{"compound": "Cu₃AuBr₄", "space_group": "I4/mmm, tetragonal", "method": "DFT (PBE)", "volume [Å³ per atom]": 21.4}
{"compound": "WO2", "space_group": "P42/mnm", "system": "on the lattice of SnO2", "method": "PET-MAD-S 1.6 (machine-learned potential)", "lowest optical phonon at the zone centre (negative if imaginary) [cm⁻¹]": -201.2}
{"compound": "Ni₂Al₅", "space_group": "I4/mmm, tetragonal", "system": "[110] axis strained uniaxially by +2.4%", "method": "DFT (PBE)", "density of states within about 0.2 eV of the Fermi level [states/eV per atom]": 0.333, "uniaxial stress, positive in tension [GPa]": 3.483}
{"compound": "SnMoSe4", "space_group": "P3m1", "method": "r2SCAN+rVV10", "density of states within about 0.2 eV of the Fermi level [states/eV per atom]": 0.243}
{"compound": "CuPt-ordered In2SbAs", "space_group": "R3m", "method": "PET-MAD-S 1.6 (machine-learned potential)", "remark": "without LO-TO splitting", "highest zone-center phonon [cm⁻¹]": 204}
{"compound": "Na₃PaF₈", "space_group": "I4/mmm, tetragonal", "method": "DFT (PBEsol)", "lowest optical phonon at the zone centre (negative if imaginary) [cm⁻¹]": 49.50, "mean electronic relative permittivity": 2.270, "long-wavelength refractive index (mean over directions)": 1.507, "birefringence (extraordinary less ordinary index)": -0.012}
{"compound": "CdZn3O4", "space_group": "P3m1", "system": "+4.5% uniaxial strain along [0001]", "method": "DFT (PBEsol)", "energy relative to the unstrained cell [meV/atom]": 11.86, "uniaxial stress, positive in tension [GPa]": 7.030}
{"compound": "IrInBi", "space_group": "F4̄3m, cubic", "method": "DFT (LDA)", "remark": "without LO-TO splitting", "highest zone-center phonon [cm⁻¹]": 136}
{"compound": "CaHfH₆", "space_group": "C2/m, monoclinic", "method": "PET-OMAD-S (machine-learned potential)", "volume [Å³ per atom]": 7.7}
{"compound": "TaNbC₂", "space_group": "R3̄m, rhombohedral", "system": "-1.5% equibiaxial strain in (0001)", "method": "PET-MAD-S 1.6 (machine-learned potential)", "lowest optical phonon at the zone centre (negative if imaginary) [cm⁻¹]": 89.13}
{"compound": "Sc₂AlGaN₄", "space_group": "Cm, monoclinic", "method": "r2SCAN+D3(BJ)-ATM", "calculated smallest direct gap [eV]": 1.908}
{"compound": "AlB₃N₄", "space_group": "Pmm2, orthorhombic", "system": "at 4 GPa", "method": "optB88-vdW", "electron effective mass [electron masses]": 0.69}